Computed values

compound, case, functional, remark, result
amorphous oxide of In and Zn in the atomic ratio 1:1, pristine, r2SCAN, such values missed their lab check; a learned potential made the glass, mean size of the quadrupole coupling C_Q of ⁶⁷Zn (highest of 4 quenched samples) 22.6 MHz; scatter (1σ) of the mean size of the quadrupole coupling C_Q of ⁶⁷Zn (over 4 quenched samples) 1.6 MHz
amorphous In-Ga-Zn-O (In:Ga:Zn = 2:2:1), "14 Zn atoms, no defects, quench #8", HSE06 on r²SCAN geometries, such values missed their lab check; a learned potential made the glass, mean size of the quadrupole coupling C_Q of ⁶⁷Zn (over all) 22.3 MHz; mean size of the quadrupole coupling C_Q of ⁶⁷Zn (over the 11 bonded to 4 O) 22.0 MHz; mean size of the quadrupole coupling C_Q of ⁶⁷Zn (over the 3 bonded to 5 O) 23.6 MHz